First-principles data

compound & system & method & remark & increase in resistance-area product over the clean boundary [fΩ m²] & specific resistance [fΩ m²] & mean electron reflection probability [%] & Landauer conductance per unit area [×10¹⁵ S/m²] \\
\hline
B at the Σ13(510)[001] symmetric tilt GB in bcc W & solute in interstitial positions, 3.91 per nm² of boundary area & PBEsol+SOC + Landauer transport & the same calculation in r2SCAN missed its lab check on pure metals' clean boundaries; may not be converged & 0.271 & 1.21 & 49.7 & 0.4093 \\